Calculated properties

Q: What does HSE06 give for TiMoWO9 [P4mm, no. 99]?
A: The magnetization M is 0.17 μ_B/atom.

Q: What does optB88-vdW give for a CsRbTlSb(010) slab [Imm2, no. 44] (12.4 Å film)?
A: The VBM depth below vacuum is 2.18 eV.